At the DFT (r2SCAN) level, hexagonal Ti11SbAl4C8 (P-6m2, hexagonal) (middle dopant pair) shows a closest separation of the Sb atom pair of 4.091 Å.
At the DFT (r2SCAN) level, triclinic Ba2Pd4SbS7 (P1, triclinic) (middle dopant pair) shows a closest separation of the Sb atom pair of 2.906 Å.